Computed values

underdense amorphous InGaZnO₄ of density 4.75 g/cm³, Zn atom (bonded to 4 O; 1.66 Å from the defect) at an O vacancy (charge +2; the missing O was bonded to 1 In, 1 Ga and 1 Zn; nearest metals Zn at 1.7 Å, In at 2.3 Å, Ga at 2.3 Å, Ga at 3.3 Å and Zn at 3.5 Å)
functional: HSE06 on r2SCAN geometries
remark: such values missed their lab check; a learned potential made the glass
QCC C_Q for Zn-67: -25.9 MHz